Simulation summary

- interstitial O near the interface of SiO2 on 4H-SiC(1-100), 0.1 Å into the amorphous SiO2 from interface 2, bonded to 1 C + 2 Si at charge +2, bonded to 2 Si at charge -2: hybrid DFT (HSE06) (remark: one site in one model; a metastable level; its rebonding leaves an atom further out short of a bond; its depth differs with its charge; this method missed its lab check) transition level above valence band of 4H-SiC (-1/-2) 2.17 eV, transition level below conduction band of 4H-SiC (-1/-2) 0.97 eV, transition level above valence band of amorphous SiO2 (-1/-2) 4.66 eV, transition level below conduction band of amorphous SiO2 (-1/-2) 2.81 eV